First-principles data

At the PBE0-D3(BJ) on r2SCAN+rVV10 geometries level, the reaction Si-O + NH3 → Si-NH2 + H-O of one molecule with one Si-O bond in densified vitreous SiO2 (representative scissile bond of 1.61 Å, attacked Si center 4-fold coordinated by O, departing O 2-fold by Si with a bond angle of 148°) (remark: not checked against measurements; the glass is a bond-switching model) shows an energy of the molecule beside the bond before it reacts (relative to the free gas and the empty glass) of -0.10 eV. According to r2SCAN+rVV10, the reaction Si-O + HCl → Si-Cl + H-O of one molecule with one Si-O bond in amorphous Si4O5N2 (at one 1.62 Å bond picked as typical, with the attacked Si bonded to 3 O and 1 N, and the leaving O to 2 Si at an angle of 124° to the bond) (remark: not checked against measurements; a learned potential made the glass) has an energy of the molecule beside the bond before it reacts (relative to the free gas and the empty glass) of -0.11 eV.